- Rh1 Sb1 Th1 [F-43m, No. 216]: HSE calculated smallest direct gap 1.66 eV, calculated band gap in the presence of spin-orbit coupling 1.15 eV, volumetric mass density 10.22 g/cm^3, formation energy with respect to competing phases -161 meV/atom
- Mo1 N1 Zr1 [P4/nmm, No. 129]: isotropic Eliashberg theory in r2SCAN isotropic Migdal–Eliashberg critical temperature 1.6 K
- Ge1 La4 Te3 [Cmmm, No. 65]: the Boltzmann equation for a metal (r2SCAN, scaled by Ziman's formula, with PBEsol's spin-orbit correction) Ziman resistivity ρe-ph at T = 77 K (r²SCAN plus SOC correction, if any) 7.22 μΩ-cm
- tephroite (Mn2SiO4): r²SCAN K0 130 GPa [experiment: bulk modulus 128 GPa (olivine, single crystal, 298 K, adiabatic)]
- Hf1 Pt6 Y1 [P4/mmm, No. 123]: the Boltzmann equation for a metal (r2SCAN, scaled by Ziman's formula, with PBEsol's spin-orbit correction) phonon-limited electrical resistivity at 77 K from the Ziman formula 3.48 μΩ-cm
- wurtzite-derived ZnSiN2: perturbation theory (r2SCAN) ε∞ (AMSET input) 4.8
- Hf3 In1 N1 [Cmcm, No. 63]: r²SCAN V/N 18 A^3/atom
- Na1 Nb5 Se8 [C2/m, No. 12]: r²SCAN rms Fermi velocity 2.75 10⁵ m/s, a-axis plasma energy ħω_p 0.93 eV, plasma frequency along the b axis 2.56 eV, ωp,c 1.00 eV
- Y2Se [Cmcm], (001) surface: r²SCAN workfunction 3.3 eV
- ordered AgGa0.5Al0.5Te2 [I-4, No. 82]: Boltzmann equation in r2SCAN Wigner coherence term as a fraction of the total lattice thermal conductivity at 300 K (r2SCAN, Boltzmann transport) 4.63 %, ratio of maximum to minimum directional lattice thermal conductivity at 300 K from the Boltzmann transport equation with the r2SCAN functional 1.04, minimum over directions of the lattice thermal conductivity κl at 300 K from r2SCAN Boltzmann transport 1.62 W/m·K, mean ratio of phonon line width to phonon frequency at 300 K (DFT-BTE, r2SCAN) 2.76 %, κl,avg (300 K, phonon BTE, r2SCAN) 1.67 W/m·K, direction-averaged κL (r2SCAN, 300 K, 20 nm grains) 0.598 W/m·K
- As1 In1 Te1 Zn1 [R3m, No. 160]: HSE formation energy per atom -0.5 eV atom⁻¹
- Al1 Fe3 Si2 [P4/mmm, No. 123]: r²SCAN V/N 11 A^3/atom
- Co2 Y2 Zn1 [Immm, No. 71]: r²SCAN width of the photon-energy range with indefinite permittivity 0.00 eV, metric chroma (C*) 3, lightness in CIE L*a*b* colour space 77.2, CIELAB a* 2, CIELAB b* -1, lowest principal plasma energy 3.13 eV
- (11-22) Rb3 Se2 Te1 surface [P-62m, No. 189]: r2SCAN+rVV10 surface energy σ 0.3 J m⁻²
- Fe4 Si4 Zr3 [Immm, No. 71]: r²SCAN formation energy per atom -0.6 eV atom⁻¹
- Ag1 Nb1 Zr1 [P4/nmm, No. 129]: r²SCAN volumetric mass density 8.41 g/cm^3, formation energy with respect to competing phases 8 meV/atom, E_coh 5.07 eV atom⁻¹, density of states at the Fermi level 0.83 per eV per atom
- Co4Ta2O9 [P-3c1]: r2SCAN+U+rVV10 volumetric mass density 7.57 g/cm^3, formation energy with respect to competing phases 4 meV/atom
- Mg4As2O9 [P-3c1]: HSE magnetic moment per atom 0.0 μB per atom
- (0001) C1 Ga1 Hf2 surface [P63/mmc, No. 194]: r2SCAN+rVV10 surface energy σ 2.3 J m⁻²
- La6 Pr1 Te8 [Fm-3m, No. 225]: r2SCAN+rVV10 volumetric mass density 6.20 g/cm^3, formation energy with respect to competing phases 1 meV/atom, density of states at the Fermi level 0.53 per eV per atom
- Ba1 Li2 Mn1 O8 V2 [P-3, No. 147]: r2SCAN+U K0 84 GPa
- YTa3O9 [P21/m]: r²SCAN V/N 12 A^3/atom
- (201) In2 S7 Sn3 surface [P21/m, No. 11]: r2SCAN+rVV10 (remark: may be polar) surface energy σ 0.5 J m⁻²
- ordered Hf0.5Zr2.5N2 [C2/m, No. 12]: r²SCAN shear modulus 95 GPa, E 245 GPa